Task: estimate the mBJ result for GeSi2N4 (P21/m).
Answer: calculated widest DOS gap near the Fermi level EF 4.858 eV and calculated HOMO-LUMO gap 4.858 eV

Q: What does r2SCAN give for Nb2Si3C5 (No. 44)?
A: The average volume per atom is 11.9 Å3/atom.

Q: What does WC give for the (010) surface of TiGeSi (Fdd2) (8.6 Å film)?
A: The work function Φ is 3.88 eV.

Task: estimate the LDA result for Cs2K2Ag2SbBi (No. 6).
Answer: CBM effective mass 0.19 m0